Computed values

Zr2VN3 [Immm] / AM05 / magnetic moment: 0.22 μB per atom
Sn5SSe3Te [R3m], +0.75% uniaxial strain along [0001] / r2SCAN / a-axis lattice constant: 4.253 Å / lattice parameter c: 54.25 Å / crystallographic density D_x: 5.804 g/cm3 / mean nearest-neighbor separation: 2.889 Å / shortest center-to-vertex distance in the Se coordination polyhedron: 2.873 Å / longest Se–neighbour distance in the first coordination sphere: 3.225 Å